Ir (Fm-3m), uniaxial strain εzz, z ⊥ (110), εxx = εyy = εxy = 0 | DFT-r2SCAN | frequency of the softest non-translational phonon mode in a small supercell under 6% tensile strain (negative values denote imaginary modes): 1.89 THz | frequency of the softest non-translational phonon mode in a small supercell under 9% tensile strain (negative values denote imaginary modes): 0.43 THz